Task: estimate the HSE06 result for silver thioarsenate (Pmn2_1, orthorhombic).
Answer: calculated smallest direct gap 1.718 eV

Task: estimate the PET-OMat-S (machine-learned potential) result for BiTi2ScO6 (I4mm, tetragonal).
Answer: lowest optical phonon at the zone centre (negative if imaginary) 42.86 cm⁻¹

Task: estimate the r2SCAN result for β-Cr2N (P-31m) (at 8 GPa).
Answer: change in volume -2.377 %

Q: What does r²SCAN+D4 give for C18H10Cl2O2S2 (P-1) (remark: doubtful)?
A: The mean electron mass is 5.64 electron masses.

Q: What does HSE06 give for InTlZn3Se6 (R3, rhombohedral)?
A: The calculated smallest direct gap is 1.415 eV and the hole mass (harmonic mean over directions) is 0.477 m_e.

Q: What does r2SCAN give for CoIrMo4Si2 (P-4m2, tetragonal)?
A: The energy of formation is -0.08 eV per atom.

Q: What does r²SCAN+rVV10 give for C14 Os2Y (+1.2% equibiaxial strain in (0001))?
A: The density of states within about 0.4 eV of the Fermi level is 0.917 states/eV per atom.

Q: What does PET-OMAD-S (machine-learned potential) give for Hg2Pb3SnS6 (P3m1)?
A: The energy of formation is -0.37 eV per atom.

Task: estimate the PBEsol result for Bi2Ca5O2 (P4/mmm, tetragonal).
Answer: energy of formation -1.85 eV per atom

Task: estimate the HSE06 result for Cd5MgSe6 (P-62m, hexagonal) (constrained to the Ca5MgSe6 lattice).
Answer: calculated band gap 0.63 eV

Q: What does HSE06 give for Pb2ZnMg3S4Se2 (P1, triclinic)?
A: The volume is 26.5 Å³ per atom.

Q: What does SCAN+rVV10 give for PbHgMg4Se4Te2 (Cm, monoclinic) (-1.5% equibiaxial strain in (010))?
A: The mean electron mass is 0.25 electron masses.